Computed values

rev-vdW-DF2 run on trigonal VZrS2Se2 in P-3m1 finished: volume = 21.2 Å³ per atom
DFT (r2SCAN) run on W3GaC2 in P63/mmc, at 16 GPa finished: change in volume = -5.211 %